Computed values

| Compound | Space group | System | Method | Remark | Result |
|---|---|---|---|---|---|
| MoO₃(C₆H₅O₃)(H₂O)⁻ (aq) | - | octahedral, singlet, ligand bound by 1 carbonyl O and 1 phenolic O; ligand, in any protonation state: maltolate | ωB97M-V/SMD//B3LYP-D4 with 12 explicit outer waters | - | intrinsic atomic orbital charge summed over the explicit outer waters -0.31 e |
| Si-Cl scission by OH⁻ (aq., Si(SiH₃)₃-Cl cluster for post-halogen-etch Si) | - | no additional explicit waters, 1 M etchant, direct pathway without adduct formation | r2SCAN-D4/SMD//B3LYP-D4 | this method missed its lab check; no saddle was found, so a constrained structure stands in for it; with so few waters the separated reactants lie too high, so the etchant seems too reactive | Gibbs energy of activation Δ‡G at 25 °C referenced to the separated reactants (Si–O bond making, Si–Cl bond breaking) 17.6 kJ/mol |
| gas-phase reaction MoCp2 + Si(OH)(OSiH3)3 → MoH(OSi(OSiH3)3)Cp2 | - | second reactant: a molecular model of a lone silanol; surface modeled: silica | transition-state theory with Eckart tunneling on PBE0-D3(BJ)//ωB97X-D3(BJ) | not checked against measurements; needs a change of spin, so may be far slower; another path, which needs no crossing of spins, may set the rate | log₁₀ k∞ at 100 °C (singlet PES, k∞ in cm³ molec⁻¹ s⁻¹) -20.1; log₁₀ k∞ at 200 °C (singlet PES, k∞ in cm³ molec⁻¹ s⁻¹) -19.6; log₁₀ k∞ at 300 °C (singlet PES, k∞ in cm³ molec⁻¹ s⁻¹) -19.2; log₁₀ k∞ at 400 °C (singlet PES, k∞ in cm³ molec⁻¹ s⁻¹) -18.9 |
| hafnon (hafnium silicate) | - | fluorine–vacancy defect pair (F_O–Vac_O), charge 0, spin 1/2, about Cs symmetry, nucleus: Hf with 7 O at 2.08 to 2.27 Å, 2.98 Å from the atom with the most spin | PBEsol on HSE06 geometries | hardly checked against measurements for such a metal; this charge is never the stable one; the orbital term is left out, and may be large; the isotropic part lacks core polarization | isotropic hyperfine coupling constant of ¹⁷⁷Hf 47.8 MHz; ¹⁷⁷Hf dipolar HFC A_dip (A∥ = A_iso + 2A_dip) 2.87 MHz |
| CHF₃ on unpassivated AlN(101̄0) | - | molecular adsorption, coverage 1.08 nm⁻² | ωB97M-V//r2SCAN+rVV10 | not checked against measurements | adsorption energy, defined as E(adsorbate/surface) − E(surface) − E(free adsorbate) -0.83 eV |
| HfO2 | Pca21 | Ti on Hf's site next to interstitial O, charge 0, at a 3-fold site of O, C1 symmetry, local vibrational mode: the only one, mainly a stretch of O-O | PBEsol at r2SCAN's lattice | its lab check passed, but had no case like this; the structure may be metastable in r2SCAN | harmonic frequency 927 cm-1 |
| bare (0001) face of beta-Si₃N₄ | - | Si atom (in C5H16NSi2; bonded to N and 3 C) of reacted SiMe3(NHSiMe3) (split into C5H16NSi2 (on N and Si) and CH3 (on Si)), adsorbed at a surface density of 0.67 × 10¹⁴ per cm² | r2SCAN ΔSCF on r2SCAN+rVV10 geometries | not checked against measurements; the surface is metastable, as it has a lower form; other products may be lower | Si 2p3/2 binding energy shift referenced to Si bonded to N and 3 C in gaseous SiMe3(NHSiMe3) 1.16 eV; initial-state part of the Si 2p3/2 shift (relative to Si bonded to N and 3 C in gaseous SiMe3(NHSiMe3)) 2.21 eV; final-state (screening) part of the Si 2p3/2 shift (relative to Si bonded to N and 3 C in gaseous SiMe3(NHSiMe3)) -1.05 eV |
| zinc blende AlN with Be on 16.7% of the cation sites and Si on 16.7% of the cation sites | - | stress-free, one quasi-random Al32Be8Si8N48 cell | DFT (LDA) | not checked against measurements | a 4.246 Å |